Computed values

r²SCAN+rVV10 gives w-Al0.75Sc0.25N:Lu with Lu at 12.5% of cation sites (0 GPa, Al30Sc12Lu6N48 quasirandom supercell, single configuration) a mean in-plane Born effective charge of Al (plane normal to c) of 2.64 e, a mean Z*∥(Al), parallel to c of 2.77 e, a mean in-plane Born effective charge of Lu (plane normal to c) of 2.83 e, a mean Z*∥(Lu), parallel to c of 3.18 e, a mean in-plane Born effective charge of Sc (plane normal to c) of 3.02 e and a mean Z*∥(Sc), parallel to c of 3.31 e.